Calculated properties

compound; symmetry; system; functional; remark; result
corundum (aluminum(III) oxide); -; oxygen-site bromine, defects of charge +1 at 1×10²⁰ cm⁻³, no scattering by free electrons or holes, mean over crystal directions; PBEsol (partly with r2SCAN force constants) + T-matrix and Boltzmann transport; "the same calculation in r2SCAN missed its lab check on dopants that give free carriers; the defect's scattering is probably a little low"; "phonon thermal conductivity at 300 K with mean free paths limited to 20 nm by boundary scattering 10.2 W m⁻¹ K⁻¹; phonon thermal conductivity at 300 K with mean free paths limited to 100 nm by boundary scattering 15.6 W m⁻¹ K⁻¹; phonon thermal conductivity at 300 K with mean free paths limited to 1000 nm by boundary scattering 22.3 W m⁻¹ K⁻¹"
bare Si(100), with buckled dimers (p(2×2)); -; "N atom (in N2, which has no bond to the surface; bonded to N; one of 2 alike) of reacted N2O (split into N2 (with no bond to the surface) and O (on Si)), coverage 0.85 per nm²"; PBEsol ΔSCF on r2SCAN+rVV10 geometries; "other products may be lower; less sure, as electrons probably drifted into a level that the hole pulls down; a charge-transfer final state, so the main line may lie higher"; EB(N 1s) (adsorbate-free surface E_vac = 0, calibrated to one experimental line) 405.75 eV
monoclinic (P21/c) HfO2 with Si on 6.25% of the cation sites; -; clamped to the polar phase's (111) plane at +3% biaxial strain, in its own lowest orientation, one quasi-random Hf30Si2O64 cell; r2SCAN+rVV10; -; "density 9.989 g/cm^3; effective polar optical phonon frequency 335 cm⁻¹"
addition reaction Ta((CH3)3CN)(N(CH3)2)3(g) + H2O(g) → Ta((CH3)3CNH)(N(CH3)2)3(OH)(g); -; -; transition-state theory with Eckart tunneling on r2SCAN-D4//ωB97X-D3(BJ); "not checked against measurements; may be far slower at low pressure"; "log10 rate constant (cm3 molecule-1 s-1, 100 °C, high-P limit) -13.7; log10 rate constant (cm3 molecule-1 s-1, 200 °C, high-P limit) -13.6; log10 rate constant (cm3 molecule-1 s-1, 300 °C, high-P limit) -13.5; log10 rate constant (cm3 molecule-1 s-1, 400 °C, high-P limit) -13.4"
gaseous IrO2F; -; name: fluorodioxoiridium; ωB97M-V//ωB97X-D3(BJ); -; "weight of O-centered 2p orbitals in the relaxed anion's excess-electron orbital 52 %; weight of Ir-centered 5d orbitals in the relaxed anion's excess-electron orbital 46 %; r.m.s. radius of the attached electron's orbital in the geometry-optimised anion 1.4 Å"
the reaction CH3C* → CH2C* + H* on Al-terminated Al3Ta(110); -; -; optB88-vdW//rev-vdW-DF2; the same calculation in rev-vdW-DF2 missed its lab check; ETS − EIS, with the adsorbed reactant as initial state 1.21 eV
Mo(110) with half a monolayer of O adsorbed at three-fold hollows in a (2×1) pattern; -; Zr atom (bonded to 4 N, and to 2 O of the surface) of intact adsorbed Zr(NMe2)4, at a coverage of 0.89/nm²; RPBE ΔSCF on r2SCAN+rVV10 geometries; "not checked against measurements; partly dissociated, with a bond stretched by over 18%; less sure for a transition metal in a compound"; core-level Zr 3d5/2 binding-energy shift (relative to Zr bonded to 4 N in gaseous Zr(NMe2)4, after adding the adsorbate-free surface's work function) 0.52 eV
carbon; Fd-3m; (111) biaxial tension, equal in-plane strains, zero out-of-plane normal stress; DFT (r2SCAN); -; ρv² of the softest acoustic branch as q → 0 (ε_biaxial = 16%) 87.2 GPa
reactant complex of the gas-phase ligand exchange Mo(CH2CHCH2)Cp(CO)2 + AlCl3 → MoCpCl(CO)2 + Al(CH2CHCH2)Cl2; -; spin singlet; ωB97X-D3(BJ); -; "d(Al–C) for the bond formed by the reaction 3.82 Å; MBO(Al–C) for the bond formed during the reaction 0.00"
copper dialuminide; I4/mcm; substitutional-interstitial Ti-C pair (Ti on the Al site), modelled in a 96-site supercell of the θ phase; DFT (r2SCAN); "not checked against measurements; the interaction reaches far, so further shells and periodic images may matter; may not be converged with the k-mesh; only an order of magnitude, with no vibrational entropy"; "common logarithm of the equilibrium pair formation constant at 100 °C (pairs over the product of unbound solutes, each normalised per host atom, at infinite dilution) 2.9; common logarithm of the equilibrium pair formation constant at 400 °C (pairs over the product of unbound solutes, each normalised per host atom, at infinite dilution) 2.2"
amorphous 5:1:6 indium-gallium-zinc oxide; -; O atom (bonded to 1 In and 3 Zn at 1.97 to 2.12 Å), defect-free, melt-quenched sample 1; DFT (r2SCAN); "such values missed their lab check; a learned potential made the glass"; "¹⁷O quadrupole coupling C_Q (eQV_zz/h) 3.22 MHz; electric field gradient asymmetry parameter 0.13"
hydroxylated monoclinic ZrO2(-111), with 4.5 bridging OH per nm²; -; "C atom (in C5H9O2; bonded to 3 H and C; one of 3 alike) of reacted tBuCOOH (split into C5H9O2 (on Zr) and H (on O)), coverage 0.75 per nm²"; r2SCAN+rVV10; other products may be lower; "bond distance R(C–H) 1.09 Å; C–C bond length 1.53 Å; z coordinate relative to the highest non-hydrogen atom of the slab without adsorbate 3.4 Å"
aqueous conversion of [Al(C2H7O7P2)(H2O)4]²⁺ (octahedral, singlet, ligand bound by 2 phosphoryl O, protonated at alcohol O and phosphoryl O ×3) to [Al(C2H7O7P2)(H2O)5]²⁺ (octahedral, singlet, ligand bound by 1 phosphoryl O, protonated at alcohol O and phosphoryl O ×3); -; "balanced by liquid water; ligand, in any protonation state: 1-hydroxyethane-1,1-diphosphonate"; ωB97M-V/SMD//B3LYP-D4 with no outer waters; not checked against measurements; standard Gibbs energy difference (products − reactants) at 25 °C 0.7 kJ mol⁻¹
interfacial Ti in the Mo(110)/SiO2(0001) coincidence interface (crystalline SiO2, α-quartz structure, O-terminated); -; 1 solute per 1.19 nm², 17:6 surface unit cell match, twist angle 4.7°, SiO2 strain -0.9% and -4.3%; DFT (r2SCAN); "this method missed its lab check; an idealized interface, with no sites tried inside the SiO2; the partner has distorted; the conductor would break within itself first; the fracture surfaces are metastable; the bare oxygen-rich face may have a lower form"; "effect of solute on work of separation, per solute atom, Rice-Wang (positive = cohesion-enhancing, negative = embrittling), Mo-side fracture surface carrying the solute 0.84 eV; change in work of separation per unit area (solute on the Mo fracture surface) 0.11 J m⁻²"
gas-phase dissociative ionization e⁻ + C3H8 → iPr⁺ + H + 2 e⁻; -; parent molecule: propane; r2SCAN-D4//ωB97X-D3(BJ); -; thermochemical threshold at 0 K 11.31 eV
solution equilibrium C4H4O4 ⇄ C4H3O4⁻ + H⁺ (solvent: water); -; ligand, in any protonation state: maleate; r2SCAN-D4/SMD//B3LYP-D4 with no outer waters and a literature proton hydration energy; "the same calculation in ωB97M-V/SMD missed its lab check; the method's mean absolute error on like measurements is 3.4 log units"; acidity constant pK_a at 25 °C 3.1
amorphous Ga-Zn-O with Ga:Zn = 1:2; -; "Zn atom (with a share of the trapped electrons; neighbours O at 1.96 and 2.01 Å; nearest metal Zn at 2.45 Å; 1.54 Å from the defect) at an O vacancy holding one H (charge -1; as H on metal; the missing O was bonded to 1 Ga and 3 Zn; nearest metals Zn at 1.5 Å, Zn at 1.6 Å, Zn at 1.8 Å, Zn at 2.0 Å and Zn at 3.3 Å)"; DFT (r2SCAN); "such values missed their lab check; a learned potential made the glass; metals trap two of the electrons, and in HSE06 such forms are almost never as stable as charge +1"; "⁶⁷Zn quadrupole coupling C_Q (eQV_zz/h) 43.8 MHz; electric field gradient asymmetry parameter 0.28"
monoclinic gallium sesquioxide; -; oxygen-site fluorine next to a vacancy on the gallium sublattice, spin-1/2 complex with net charge -1 and nearly Cs symmetry, on the gallium and oxygen sites with 4 O and 3 Ga neighbors at mean distances of 1.84 and 1.91 Å respectively; r2SCAN on HSE06 geometries; -; "summed spin population Σρ(F) 0.00 electrons; summed spin population Σρ(Ga) -0.02 electrons; summed spin population Σρ(O) 1.02 electrons"
Pt in place of one Co atom 4.1 Å below the Al/Co-terminated CoAl(110) surface; -; -; rev-vdW-DF2; this method missed its lab check on pure metals; reaction energy for substituting Pt for Co, consuming solid Pt and forming ferromagnetic solid Co -0.55 eV
gas-phase reaction BH2OH → BHO + H2; -; -; r2SCAN+rVV10//PBE0-D3(BJ); not checked against measurements; heat of reaction, ΔH, at 298 K 47.0 kJ mol⁻¹
gas-phase dissociative electron attachment e⁻ + InCl3(NHMe2) → InCl2(NHMe2)⁻ + Cl; -; -; PBE0-D3(BJ)//ωB97X-D3(BJ); not checked against measurements; thermochemical threshold at 0 K 1.40 eV
Ir(111) with 8.8 O per nm² on its terrace; -; etch step *IrO + *O → IrO2(g) (the Ir is an adatom, and takes O from the terrace), 1.02 nm² cell; r2SCAN+rVV10; "not checked against measurements; a higher saddle may lie on the way"; activation barrier 0.36 eV
V8N; P42/mnm; r2SCAN structure; LAK + Boltzmann transport with a constant mean free path; "the same calculation in r2SCAN missed its lab check; so anisotropic that a polycrystal's value can lie far from the mean"; "ordinary Hall effect (OHE) coefficient in a weak a-axis magnetic field at 295 K (negative for electrons) 1.52 ×10⁻¹⁰ m³/C; ordinary weak-field Hall coefficient at 295 K with the field along the c axis (negative for electron-like carriers) 2.39 ×10⁻¹⁰ m³/C; 295 K ordinary Hall coeff. (low field, avg. over directions, − for electrons, + for holes) 1.81 ×10⁻¹⁰ m³/C"
fluorine substituting for oxygen in amorphous indium zinc oxide with In:Zn = 1:1; -; oxygen site, original nearest neighbors: Zn 1.96 Å, In 2.02 Å, In 2.14 Å; hybrid DFT (HSE06); "a learned potential made the glass; not checked against measurements; one site in one model"; "V_O filling energy per ½F2 (charge 0 vacant, +1 occupied, εF at the CBM, negative if energy is released) -4.50 eV; V_O filling energy per ½F2 (charge +2 vacant, +1 occupied, εF at the CBM, negative if energy is released) -4.27 eV"